Within r2SCAN+rVV10, NaLaSeS (R3m) is found to have a magnitude of C_Q(La) of 21.6 MHz, a max. NQR freq. (La) of 4.63 MHz, a selenium electric field gradient (V_zz) of 0.58 ×10²¹ V/m², an EFG asymmetry parameter η at the Se site of 0.00, a sulfur electric field gradient (V_zz) of -0.22 ×10²¹ V/m² and an EFG asymmetry parameter η at the S site of 0.00. RbHgAsSe3 (No. 11) was studied in r2SCAN+rVV10, where its magnitude of C_Q(As) equals 91.8 MHz and its max. NQR freq. (As) equals 46.2 MHz. the barium magnesium zinc germanide BaMg2Zn2Ge2 (No. 166) was studied in DFT (r2SCAN), where its magnitude of C_Q(Mg) equals 0.541 MHz, its max. NQR freq. (Mg) equals 0.162 MHz, its zinc electric field gradient (V_zz) equals -1.06 ×10²¹ V/m², its EFG asymmetry parameter η at the Zn site equals 0.00, its magnitude of C_Q(Zn) equals 3.13 MHz and its max. NQR freq. (Zn) equals 0.940 MHz. Within DFT (r2SCAN), intermetallic Sc4RuCu2Al (No. 166) is found to have a magnitude of C_Q(Cu) of 3.20 MHz, a max. NQR freq. (Cu) of 1.60 MHz, an aluminum electric field gradient (V_zz) of -0.73 ×10²¹ V/m², an EFG asymmetry parameter η at the Al site of 0.00, a magnitude of C_Q(Al) of 2.58 MHz and a max. NQR freq. (Al) of 0.774 MHz.